Calculated properties

When BiGa4In9P12 (R3) is calculated with DFT-r2SCAN, the calculated band-gap energy is 1.00 eV. When the (001) surface of ScTe3 (P21/m) is calculated with vdW-DF-cx, the surface energy per unit area is 0.21 J/m^2. When BeWO4 (Pm-3n) is calculated with DFT-HSE06, the calculated direct gap Eg^dir is 6.30 eV, the calculated band gap in the presence of spin-orbit coupling is 6.26 eV, the density ρ is 3.06 g/cm3 and the E_hull (compound itself excluded from the hull) is 12 meV atom⁻¹. When In31CuP31I (R3m) is calculated with DFT-PBEsol, the density ρ is 4.80 g/cm3 and the E_hull (compound itself excluded from the hull) is 18 meV atom⁻¹. We ran DFT-r2SCAN on the (0001) surface of Ti8Hf4K3N16 (R3m) and found that its surface energy per unit area is 0.53 J/m^2. We ran DFT-r2SCAN on the (121) surface of PbLa7GaAl7O24 (P1) (remark: may be polar) and found that its surface energy per unit area is 1.45 J/m^2. We ran DFT-r2SCAN on Sc7GaAs8O32 (Fmm2) (NM calculation) and found that its calculated band-gap energy is 4.18 eV. We ran RPBE on Sn2AsTe (R-3m) (remark: on (0001)) and found that its PZC (RPBE) is -0.04 V and its Cdl (RPBE) is 13.6 μF/cm². When AlAc2P3 (Pnma) is calculated with DFT-r2SCAN, the density ρ is 6.16 g/cm3, the E_hull (compound itself excluded from the hull) is 11 meV atom⁻¹ and the cohesive energy is 4.87 eV per atom. We ran DFT-r2SCAN on PtSbTe (P213) and found that its density ρ is 10.26 g/cm3, its E_hull (compound itself excluded from the hull) is 51 meV atom⁻¹, its cohesive energy is 3.93 eV per atom and its total DOS at the Fermi energy is 0.43 per eV per atom. We ran DFT-r2SCAN on Ca2TiO4 (Pbam) and found that its E_f is -3.34 eV per atom. We ran r2SCAN+rVV10 on the (201) surface of SnAgKTe2 (Pnma) and found that its surface energy per unit area is 0.31 J/m^2.